With r2SCAN meta-GGA, we obtain for a neutral molybdenum-on-niobium antisite defect (site 1 of 2) in TaNb2MoCo12 (I4mm, #107) (supercell of 32 atoms) a mean outward shift of the defect site's first shell of neighbours of -0.030 Å and a largest shift of a host atom of 0.032 Å.

Calculations on a neutral yttrium-on-bismuth antisite defect (site 2 of 4) in Y4Rh3Bi8 (P-4m2, #115) (supercell of 30 atoms) with r2SCAN meta-GGA yield a mean outward shift of the defect site's first shell of neighbours of 0.033 Å and a largest shift of a host atom of 0.261 Å.

With r2SCAN meta-GGA, we obtain for the neutral molybdenum vacancy (site 3 of 3) in NbMo5PtAg (Pmm2, #25) (supercell of 32 atoms) a mean outward shift of the defect site's first shell of neighbours of -0.027 Å and a largest shift of a host atom of 0.142 Å.

With r2SCAN meta-GGA, we obtain for a neutral Ge vacancy (9-fold site) in TiTaGe (P31m) (27-atom cell) a mean outward shift of the defect site's first shell of neighbours of -0.046 Å and a largest shift of a host atom of 0.306 Å.

Calculations on a neutral F vacancy in Rb2VMnF6 (Fm-3m) (30-atom cell) with r2SCAN meta-GGA yield a mean outward shift of the defect site's first shell of neighbours of -0.077 Å and a largest shift of a host atom of 0.102 Å.

Calculations on a neutral Na vacancy (site 1 of 2) in Na2AgSbCl6 (R3) (40-atom cell) with r2SCAN meta-GGA yield a mean outward shift of the defect site's first shell of neighbours of 0.086 Å and a largest shift of a host atom of 0.170 Å.

With r2SCAN meta-GGA, we obtain for the neutral boron vacancy in Ag2SbBS4 (Pmn2_1, #31) (supercell of 32 atoms) a mean outward shift of the defect site's first shell of neighbours of 0.178 Å and a largest shift of a host atom of 0.618 Å.

Calculations on a neutral niobium-on-titanium antisite defect in TiSi2NbC4 (P3m1, #156) (supercell of 32 atoms) with r2SCAN meta-GGA yield a mean outward shift of the defect site's first shell of neighbours of 0.015 Å and a largest shift of a host atom of 0.032 Å.